DFT results

When a thin film exposing the (100) face of Ru4Ni3 (parent-cubic {221} orientation, thickness of about 8 Å, with replacement of the outermost ruthenium by iridium) is calculated with TM, the vacuum work function is 4.87 eV. When a Sc3Zr(110) slab (P4/mmm, No. 123) (film thickness 6.8 Å) is calculated with HSE06, the vacuum work function is 2.92 eV. We ran PBEsol on a La2Ag2SiSn(11-20) slab (P3m1, No. 156) (film thickness 7.0 Å) and found that its vacuum work function is 3.84 eV. When a GdHg(110) slab (Pm-3m, No. 221) (film thickness 15.7 Å) is calculated with HSE06, the vacuum work function is 3.44 eV. When a (10-10) film of Sc3Pt2 (about 12 Å thick) is calculated with HSE12s, the vacuum work function is 3.85 eV. When a FeAl6Ge2(10-10) slab (P-62m, No. 189) (film thickness 5.8 Å) is calculated with v2-sregTM, the vacuum work function is 4.17 eV. When the (11-20) surface of TaWMo4Al2 (R-3m) (11.1 Å film) is calculated with SOGGA, the vacuum work function is 4.58 eV. When a Zr4AuGa(101) slab (P4/mcc, No. 124) (film thickness 8.4 Å) is calculated with BEEF-vdW, the vacuum work function is 3.81 eV.